Si, Ga–Te defect pair (Ga_{Si}–Te_{Si}), charge 0, spin 1/2, about C3v symmetry, nucleus: Si with 4 Si at 2.36 Å, 4.48 Å from the atom with the most spin, mean of 3 alike, the lower in isotropic coupling's size of 2 such; PBEsol on HSE06 geometries (remark: the cell is far too small for this state; sensitive to the k-mesh; the isotropic part lacks core polarization); isotropic ²⁹Si hyperfine coupling a -15.5 MHz; axial ²⁹Si hyperfine coupling b (A∥ = a + 2b) -0.09 MHz
4H-SiC [P6₃mc, #186], C–Cl defect pair (C_{Si}–Cl_{C}), 4H polytype, charge +2, spin 1/2, on the hexagonal site of Si and the quasi-cubic site of C, about Cs symmetry, nucleus: Si with 4 C at 1.87 to 1.92 Å, 2.8 Å from the atom with the most spin, mean of 2 alike; r2SCAN on HSE06 geometries (remark: the isotropic part lacks core polarization); isotropic ²⁹Si hyperfine coupling a -19.4 MHz; axial ²⁹Si hyperfine coupling b (A∥ = a + 2b) -1.59 MHz
α-Al₂O₃ [R3̄c, #167], Si–Zn defect pair (Si_{Al}–Zn_{Al}), charge +1, spin 1/2, about C1 symmetry, nucleus: Si with 6 O at 1.73 to 1.88 Å, part of the defect, 3.23 Å from the atom with the most spin; PBEsol on HSE06 geometries (remark: the isotropic part lacks core polarization); isotropic ²⁹Si hyperfine coupling a 0.91 MHz; axial ²⁹Si hyperfine coupling b (A∥ = a + 2b) -0.16 MHz
alpha-quartz SiO₂, As–Zr defect pair (As_{Si}–Zr_{Si}), charge 0, spin 1/2, about C1 symmetry, nucleus: Si with 4 O at 1.61 to 1.63 Å, 3.11 Å from the atom with the most spin; r2SCAN on HSE06 geometries (remark: this charge is never the stable one; the isotropic part lacks core polarization); isotropic ²⁹Si hyperfine coupling a -16.8 MHz; axial ²⁹Si hyperfine coupling b (A∥ = a + 2b) -2.77 MHz
beta-Si₃N₄, Nb-on-Si substitution, charge 0, spin 1/2, about Cs symmetry, nucleus: Si with 4 N at 1.69 to 1.74 Å, 3.03 Å from the atom with the most spin, mean of 2 alike; DD-PBE0 on HSE06 geometries (remark: the isotropic part lacks core polarization); isotropic ²⁹Si hyperfine coupling a -33.8 MHz; axial ²⁹Si hyperfine coupling b (A∥ = a + 2b) -2.27 MHz
Si2N2O [Cmc21], vanadium (V, which isn't a vacancy) on Si's site, charge 0, spin 1/2, about C1 symmetry, nucleus: Si with 1 O at 1.62 Å and 3 N at 1.70 to 1.73 Å, 3.01 Å from the atom with the most spin; HSE06 (remark: the isotropic part lacks core polarization); isotropic ²⁹Si hyperfine coupling a -10.3 MHz; axial ²⁹Si hyperfine coupling b (A∥ = a + 2b) -1.35 MHz
HfSiO₄ [I4₁/amd, #141], La–La defect pair (La_{Hf}–La_{Hf}), charge -1, spin 1/2, about C2h symmetry, nucleus: Si with 4 O at 1.60 to 1.61 Å, 1.61 Å from the atom with the most spin, mean of 2 alike; r2SCAN on HSE06 geometries (remark: the isotropic part lacks core polarization); isotropic ²⁹Si hyperfine coupling a 12.9 MHz; axial ²⁹Si hyperfine coupling b (A∥ = a + 2b) -0.32 MHz